## non-crystalline InGaZnO₄, O atom (neighbours Ga at 1.98 Å (which has 4 O), In at 2.13 Å (5 O), Zn at 2.16 Å (5 O), In at 2.20 Å (5 O); 2.27 Å from the defect) at an O vacancy (charge +2; the missing O was bonded to 1 In, 2 Ga and 1 Zn; nearest metals Ga at 2.3 Å, In at 2.4 Å, Ga at 2.5 Å, Ga at 2.8 Å and Zn at 2.9 Å)
HSE06 ΔSCF on r2SCAN geometries results
remark: not checked against measurements; a learned potential made the glass; without the cell's charged background, about 0.2 eV higher per unit of positive charge
core-level O 1s binding-energy shift (relative to its element's mean in the defect-free film): 0.39 eV